First-principles data

## CaWF5 (P21/c)
r2SCAN+U results
heat of formation: -3.22 eV atom⁻¹

## PbAcCuS3 (P21/m)
r2SCAN+rVV10 results
heat of formation: -1.32 eV atom⁻¹

## triclinic C26H24CdF2N8O10 (P-1)
r2SCAN+rVV10 results
heat of formation: -0.43 eV atom⁻¹

## Ca2NiPt4Sb3 (P-4m2)
r2SCAN results
heat of formation: -0.69 eV atom⁻¹

## triclinic C14H12N2O4 (P-1)
r2SCAN+rVV10 results
heat of formation: -0.26 eV atom⁻¹

## rhombohedral Li2WCl6 (R-3)
r2SCAN+U+rVV10 results
heat of formation: -1.50 eV atom⁻¹

## TlGa4I5 (Immm)
r2SCAN+rVV10 results
heat of formation: -0.35 eV atom⁻¹

## K2Hg3Te2 (C2/m)
r2SCAN+rVV10 results
heat of formation: -0.59 eV atom⁻¹